First-principles data

When Co3Ni4Cu (P2/m) is calculated with r2SCAN+rVV10, the DOS near E<sub>F</sub> (about ±0.4 eV) is 0.968 states/eV per atom, the spin polarisation near the Fermi level is -74.64 % and the max. atomic spin moment m<sub>s</sub> is 1.980 μ_B.
When a neutral missing Y atom (v<sub>Y</sub>) in Mg<sub>3</sub>Y<sub>3</sub>IrCuZn (P3, trigonal) (simulation box of 27 atoms) is calculated with PBEsol, the DOS near E<sub>F</sub> (about ±0.4 eV) is 0.739 states/eV per atom.
We ran PBEsol on a neutral Mn-on-Pd antisite (Mn<sub>Pd</sub>) (site 3 of 4) in Nb<sub>2</sub>MnPd<sub>9</sub> (P4/mmm, tetragonal) (simulation box of 24 atoms) and found that its DOS near E<sub>F</sub> (about ±0.4 eV) is 0.462 states/eV per atom, its spin polarisation near the Fermi level is -21.76 %, its net spin magnetic moment per cell is 11.59 μ_B and its max. atomic spin moment m<sub>s</sub> is 4.145 μ_B.
When MnFe<sub>2</sub>Pt<sub>8</sub> (C2/m, monoclinic) is calculated with LDA, the DOS near E<sub>F</sub> (about ±0.4 eV) is 0.996 states/eV per atom, the spin polarisation near the Fermi level is -6.45 % and the max. atomic spin moment m<sub>s</sub> is 3.621 μ_B.
We ran optB88-vdW on an Ag atom occupying a Cu lattice site (Ag<sub>Cu</sub>) in AuCu (P-3m1, trigonal) (sublattice concentration 1/18) and found that its DOS near E<sub>F</sub> (about ±0.4 eV) is 0.311 states/eV per atom.
When a neutral Co-on-Pd antisite in Sc3Co2Pd (P4/mmm) (24-atom cell) is calculated with r2SCAN+rVV10, the DOS near E<sub>F</sub> (about ±0.4 eV) is 0.392 states/eV per atom, the spin polarisation near the Fermi level is 31.41 %, the net spin magnetic moment per cell is 3.488 μ_B and the max. atomic spin moment m<sub>s</sub> is 1.320 μ_B.
When YNi<sub>11</sub>Si (C2/m, monoclinic) is calculated with HSE06, the DOS near E<sub>F</sub> (about ±0.4 eV) is 0.281 states/eV per atom, the spin polarisation near the Fermi level is -4.71 % and the max. atomic spin moment m<sub>s</sub> is 1.026 μ_B.
When a N atom occupying a S lattice site (N<sub>S</sub>) (site 6 of 8) in Hf<sub>2</sub>ZrTaS<sub>8</sub> (Cm, monoclinic) (sublattice concentration 1/16) is calculated with optB88-vdW, the DOS near E<sub>F</sub> (about ±0.4 eV) is 0.206 states/eV per atom.